Simulation summary

[the study of doping limits (r²SCAN, against HSE06's band edges)] Ca14CdZnO16 (P4mm): n-type pinning energy below the CBM = 1.75 eV, p-type doping limit above the VBM = 0.49 eV
[the study of doping limits (r²SCAN, against HSE06's band edges)] Bi3ScO6 (R-3): n-type pinning energy below the CBM = 1.37 eV